Computed values

According to HSE06 hybrid DFT, Ge dangling bond back-bonded to two Ge and one O near the HfO2/Ge(001) interface (0.3 Å into the Ge from interface 2, the lower (001) face of Ge against HfO2) (remark: one site in one model; this method failed its lab check on Si and SiC) has a transition level above valence band of Ge (0/-1) of 0.03 eV, a transition level below conduction band of Ge (0/-1) of 0.64 eV, a transition level above valence band of amorphous HfO2 (0/-1) of 1.82 eV and a transition level below conduction band of amorphous HfO2 (0/-1) of 3.73 eV. According to optB88-vdW//rev-vdW-DF2, Cl atom adsorbed on the Si-terminated (112) surface of tetragonal MoSi2 (remark: the same calculation in rev-vdW-DF2 missed its lab check on binding energies) has a harmonic free energy of adsorption at 10 Pa (200 °C) of -2.79 eV, a harmonic free energy of adsorption at 10 Pa (300 °C) of -2.59 eV and a harmonic free energy of adsorption at 10 Pa (400 °C) of -2.39 eV.